DFT results

Calculations on the (112) surface of In2BiAs in P-4m2 with r2SCAN+rVV10 yield a surface energy σ of 0.5 J/m2.
With r2SCAN, we obtain for B2 FeSi(211) (no spin) a surface energy σ of 2.3 J/m2.
Calculations on B33 PtHf(110) in No. 63 with r2SCAN yield a surface energy σ of 2.0 J/m2.
With r2SCAN, we obtain for Ni3Ta2Se8(010) in No. 55 (no spin) a surface energy σ of 0.2 J/m2.
With r2SCAN, we obtain for the (103) surface of Ti3PdAl4 in P4/mmm a surface energy σ of 1.8 J/m2.
With r2SCAN+rVV10, we obtain for Al2Ca4Si2O11(100) in No. 5 a surface energy σ of 1.7 J/m2.
With r2SCAN, we obtain for the (130) surface of Ba4LaO5 in I4 a surface energy σ of 0.4 J/m2.
With r2SCAN, we obtain for In2Ba4O7(100) in No. 14 a surface energy σ of 0.5 J/m2.
With LDA, we obtain for Cr11Mo5(012) in No. 6 (no spin) a surface energy σ of 3.6 J/m2.
Calculations on the (001) surface of BaIn4Se7 in Pmn21 with r2SCAN+rVV10 yield a surface energy σ of 0.5 J/m2.
With r2SCAN, we obtain for Sc2SbS(102) in No. 62 a surface energy σ of 0.9 J/m2.
Calculations on the (011) surface of RbCO2N3 in Pm with r2SCAN yield a surface energy σ of 0.1 J/m2.
With r2SCAN+rVV10, we obtain for CdPbAg2Te3S(11-2) in No. 8 a surface energy σ of 0.4 J/m2.
Calculations on the (100) surface of K3SbS3 in P213 with r2SCAN+rVV10 yield a surface energy σ of 0.3 J/m2.
With r2SCAN, we obtain for the (0001) surface of KZnSb in P63/mmc a surface energy σ of 0.4 J/m2.
Calculations on GaZnAsTe(01-15) in No. 160 with r2SCAN+rVV10 (remark: may be polar) yield a surface energy σ of 0.8 J/m2.
Calculations on CdHg2MgSe4(001) in No. 121 with r2SCAN yield a surface energy σ of 0.2 J/m2.
Calculations on BiHg8(2-12) in No. 2 with r2SCAN+rVV10 yield a surface energy σ of 0.5 J/m2.
Calculations on Rh6NbZr(10-11) in No. 194 with r2SCAN yield a surface energy σ of 2.5 J/m2.
With r2SCAN, we obtain for the (101) surface of KPtIn6 in P4/mmm a surface energy σ of 0.6 J/m2.
With r2SCAN, we obtain for the (001) surface of Ga2AlAsSe3 in Cm a surface energy σ of 0.5 J/m2.
Calculations on Al7ScN8(001) in No. 8 with r2SCAN yield a surface energy σ of 2.0 J/m2.
With r2SCAN, we obtain for HgPt5P(112) in No. 123 a surface energy σ of 1.3 J/m2.
Calculations on Ga3RuZr2(20-1) in No. 6 with r2SCAN yield a surface energy σ of 1.4 J/m2.
With r2SCAN+rVV10, we obtain for CrGaSe3(103) in No. 62 a surface energy σ of 0.6 J/m2.
Calculations on ZnBe3Ta2(10-11) in No. 166 with r2SCAN+rVV10 yield a surface energy σ of 2.8 J/m2.
With r2SCAN+rVV10, we obtain for the (010) surface of SrBiO2Br in Cmcm a surface energy σ of 0.5 J/m2.
With r2SCAN, we obtain for orthorhombic Ag8GeS6(100) (remark: perhaps lowered by a distortion) a surface energy σ of 0.4 J/m2.
Calculations on stannite CdCu2GeS4(001) with r2SCAN (remark: may be polar) yield a surface energy σ of 1.1 J/m2.
Calculations on WOI2Br(210) in No. 136 with r2SCAN yield a surface energy σ of 0.0 J/m2.
Calculations on HfRh2Si(131) in No. 63 with r2SCAN yield a surface energy σ of 2.0 J/m2.
With r2SCAN+rVV10, we obtain for Nb6TlTe3S5(10-11) in No. 174 a surface energy σ of 1.0 J/m2.